Task: estimate the DFT-PBEsol result for orthorhombic Ta$_2$O$_5$ (tantalum pentoxide) in #65 (initial space group P2/m) (remark: doubtful).
Answer: static permittivity 127
Experimentally, Ta2O5 (phase not stated) has a static permittivity of 25 (bulk material).

Task: estimate the DFT-PBEsol result for monoclinic AlInSc$_2$N$_4$ in #10.
Answer: static permittivity 51

Task: estimate the BLYP result for anatase-type ZrO2 in I41/amd.
Answer: static permittivity 17
In experiments on ZrO2 (phase not stated), the static permittivity is 25 (gate dielectric).

Q: What does DFT-PBEsol give for cubic Cs$_2$HfF$_6$ (cesium hexafluorohafnate) in #225 (pressure: 5 GPa)?
A: The static permittivity is 5.